- Sn₂Si₃Ge₃ (Pm): DFT (LDA) longitudinal speed of sound in a polycrystal 5.306 km/s, transverse speed of sound in a polycrystal 3.167 km/s, elastic Debye temperature 364.2 K
- Hf₃InN (Pm-3m): DFT-HSE06 elastic constant C11 112.8 GPa, elastic constant C12 175.0 GPa, elastic constant C44 16.86 GPa
- CsAuF6 (R-3), -1% biaxial strain in the (10-10) plane: DFT-PBEsol volume 18.0 Å³ per atom
- Ba3GeS3O2 (Cmm2): mBEEF formation energy -2.17 eV per atom
- TiGa (P4/mmm): DFT-r2SCAN formation energy -0.08 eV per atom
- BaC2N2Se2 (C2/c): GW (G₀W₀@r2SCAN) calculated smallest direct gap 5.973 eV
- K2Na2SeTe (P4mm): DFT-HSE06 calculated band gap 2.72 eV
- WSTe (R3m): r2SCAN+D3(BJ) (remark: without LO-TO splitting) highest zone-center phonon frequency 405 cm⁻¹